First-principles data

crystal & space group & theory & remark & result \\
\hline
CoO$_{8}$S$_{2}$Sn & #2 & r²SCAN+U & - & mean Co spin magnetic moment including the spin polarization it induces 3 μB \\
Co$_{2}$O$_{7}$Pt$_{2}$ & #227 & r2SCAN & - & mean Co spin magnetic moment including the spin polarization it induces 2.01 μB \\
Fr$_{2}$H$_{5}$Mn & #107 & r2SCAN & - & mean Mn spin magnetic moment including the spin polarization it induces 4 μB \\
Cl$_{6}$CsLiV & #149 & r²SCAN+U+rVV10 & - & mean V spin magnetic moment including the spin polarization it induces 1 μB \\
SrFe2OS2 & Pmmn & r2SCAN & - & mean Fe spin magnetic moment including the spin polarization it induces 4 μB \\
Gd$_{2}$O$_{2}$Te & #139 & r2SCAN & - & mean Gd spin magnetic moment including the spin polarization it induces 7 μB \\
Ac$_{2}$CoNiO$_{6}$ & #148 & r2SCAN & - & mean Ni spin magnetic moment including the spin polarization it induces 1.59 μB; mean Co spin magnetic moment including the spin polarization it induces 1.4 μB \\
Hf2TiIn3 & Cmmm & r2SCAN & - & mean Ti spin magnetic moment including the spin polarization it induces 0.89 μB \\
AlCo$_{3}$Y$_{2}$ & #166 & r2SCAN & - & mean Co spin magnetic moment including the spin polarization it induces 1.31 μB \\
AuHf$_{2}$Mn & #123 & r2SCAN & - & mean Mn spin magnetic moment including the spin polarization it induces 2 μB \\
CoHf$_{4}$Ni & #97 & r2SCAN & - & mean Co spin magnetic moment including the spin polarization it induces 1.07 μB \\
ZnCoSnF6 & P312 & r²SCAN+U & - & mean Co spin magnetic moment including the spin polarization it induces 3 μB \\
C$_{30}$H$_{30}$Gd$_{2}$N$_{2}$O$_{16}$ & #2 & r²SCAN+rVV10 & - & mean Gd spin magnetic moment including the spin polarization it induces 7 μB \\
F$_{9}$O$_{2}$RbRe$_{2}$ & #13 & r²SCAN+rVV10 & - & mean Re spin magnetic moment including the spin polarization it induces 1 μB \\
Ca$_{2}$O$_{6}$WY & #12 & r²SCAN+U & - & mean W spin magnetic moment including the spin polarization it induces 1 μB \\
AsCr$_{2}$O$_{6}$Tc & #1 & r²SCAN+U & - & mean Tc spin magnetic moment including the spin polarization it induces 3 μB \\
BiMnGeO5 & C2/c & r²SCAN+U & - & mean Mn spin magnetic moment including the spin polarization it induces 4 μB \\
EuGe$_{3}$Ir & #107 & r²SCAN+U & - & mean Eu spin magnetic moment including the spin polarization it induces 6.97 μB \\
Bi2FeO(SeO3)2Cl3 & P21/m & r²SCAN+U+rVV10 & - & mean Fe spin magnetic moment including the spin polarization it induces 5 μB \\
F$_{5}$InMn & #15 & r²SCAN+U & - & mean Mn spin magnetic moment including the spin polarization it induces 5 μB \\
Mg2CrN3 & Cmc21 & r2SCAN & - & mean Cr spin magnetic moment including the spin polarization it induces 1 μB \\
Cl$_{6}$ReTl & #148 & r2SCAN & - & mean Re spin magnetic moment including the spin polarization it induces 1.98 μB \\
Ge$_{2}$La$_{4}$Te & #122 & r2SCAN & - & mean La spin magnetic moment including the spin polarization it induces 0.34 μB \\
α-AgF$_{4}$K$_{2}$ & - & r2SCAN & - & mean Ag spin magnetic moment including the spin polarization it induces 1 μB \\
CoO$_{8}$Pt$_{3}$ & #166 & r²SCAN+rVV10 & - & mean Co spin magnetic moment including the spin polarization it induces 1 μB \\
C$_{30}$H$_{36}$Cl$_{4}$Mn$_{2}$N$_{6}$ & #2 & r²SCAN+rVV10 & - & mean Mn spin magnetic moment including the spin polarization it induces 5 μB \\
F$_{6}$NaVZn & #163 & r²SCAN+U & - & mean V spin magnetic moment including the spin polarization it induces 2 μB \\
AgBaF$_{8}$Pb$_{2}$ & #2 & r2SCAN & - & mean Ag spin magnetic moment including the spin polarization it induces 1 μB \\
Ba2FeScO5 & P21/m & r²SCAN+U & - & mean Fe spin magnetic moment including the spin polarization it induces 5 μB \\
AsTiY & #139 & r2SCAN & With all its spins parallel, the crystal lies 28 meV per spin above this order in r2SCAN, which is far more than in the model. So its spins don't follow the model, and none of these values can be relied on & mean Ti spin magnetic moment including the spin polarization it induces 1.45 μB \\
BaAg2CrS4 & I-42m & r2SCAN & - & mean Cr spin magnetic moment including the spin polarization it induces 2 μB \\
MgO$_{6}$Sc$_{2}$V & #1 & r²SCAN+U & - & mean V spin magnetic moment including the spin polarization it induces 1 μB \\